crystal & case & method & effective coordination number of Al & mean bond length of Al [Å] & effective coordination number of Sc & mean bond length of Sc [Å] & effective coordination number of Ge & mean bond length of Ge [Å] \\
\hline
zinc blende Al0.67Sc0.33N with Ge on 6.25% of the cation sites and compensating vacancies on 2.08% of the cation sites & stress-free, one quasi-random Al28Sc16Ge3N48 cell & r²SCAN+rVV10 & 4.0 & 1.908 & 3.9 & 2.072 & 3.9 & 1.875 \\